Computed values

[PET-OMat-S (machine-learned potential)] Ni-Cu-Al compound Ni6Cu5Al (Immm), -1% [010] uniaxial strain: strain energy = 0.225 meV/atom, axial stress under uniaxial loading (tensile positive) = -0.597 GPa
[SevenNet-0 (machine-learned potential)] CaBeNH (P3m1): modulus of rigidity (Hill average) = 36.15 GPa, Hill-averaged Young's modulus = 94.10 GPa, single-crystal elastic constant C11 = 134.1 GPa, single-crystal elastic constant C12 = 70.35 GPa, single-crystal elastic constant C13 = 42.34 GPa, single-crystal elastic constant C33 = 134.7 GPa
[BLYP] Zr4Ta4SiGe3 (Pm): near-Fermi-level density of states (DOS, window half-width ≈ 0.4 eV) = 0.560 states/eV per atom
[DFT-HSE06] BaCuPS4 (I-4), (001)-plane biaxial strain: +4.5%: theoretical direct band gap = 3.449 eV, strain energy = 12.76 meV/atom, mean in-plane stress σ∥ (positive = tensile) = 1.918 GPa
[PET-OMAD-S (machine-learned potential)] Ba-Ga-Sn compound Ba5Ga5Sn (P-6m2), (0001)-plane biaxial strain: +1.2%: atomic volume = 30.4 Å³/atom
[SOGGA] Zr-Ta-In compound Zr3Ta3In2 (I4mm): atomic volume = 19.9 Å³/atom
[DFT-HSE06] manganese mononitride (I4/mmm), +2% equibiaxial strain in (100), other strain components zero: near-Fermi-level density of states (DOS, window half-width ≈ 0.4 eV) = 0.203 states/eV per atom, maximum local spin moment = 3.649 Bohr magnetons; vs observed: unstrained MnN (θ, tetragonally distorted rocksalt, I4/mmm): ordered moment 3.3 μB (for Mn, 298 K, neutron powder diffraction)
[r2SCAN+D3(BJ)] ordered GaTe0.5Se0.5 (P-3m1), P = 4 GPa: atomic volume = 24.8 Å³/atom
[DFT-PBEsol] Sn2S (tin sulfide) (P6_3/mmc): atomic volume = 23.6 Å³/atom
[DFT-r2SCAN] Sn4SO7 (R3): theoretical band gap = 0.69 eV
[DFT-r2SCAN] Ba2VO3H (Immm): atomic volume = 14.9 Å³/atom
[LAK] Hf-Cr compound Hf5Cr (Cmmm): theoretical band gap = 0.00 eV
[PET-MAD-S 1.6+D3(BJ) (machine-learned potential)] LiHgPS4 (I-4): formation energy per atom = -0.66 eV per atom
[DFT-r2SCAN] Cd3Mg2Se4Te (R3m): atomic volume = 29.1 Å³/atom
[OFR2] HfTi7B4N4 (Cm) (remark: doubtful: it includes the strain energy of another functional's geometry): formation energy per atom = -1.45 eV per atom
[GW (G₀W₀@r2SCAN)] CdHgZn4Se6 (cadmium mercury zinc selenide) (P3m1): theoretical direct band gap = 1.148 eV